According to DFT-r2SCAN, Sr2Ta2W2O13 (strontium tantalum tungsten oxide) (I4/mmm) has a volumetric mass density of 7.42 g/cm^3, a ΔE vs. competing phases of 104 meV per atom and a cohesive energy per atom of 6.67 eV atom⁻¹.